DFT results

* InHg2AgSe2S2 [Fmm2]: GGA-PBEsol ΔE_mix vs. I-42m AgHg2InS4 and I-42m AgHg2InSe4 4.158 meV atom⁻¹
* InHg2AgSeS3 [Cm]: SCAN (remark: doubtful: it includes the strain energy of another functional's geometry) ΔE_mix vs. I-42m AgHg2InS4 and I-42m AgHg2InSe4 1.759 meV atom⁻¹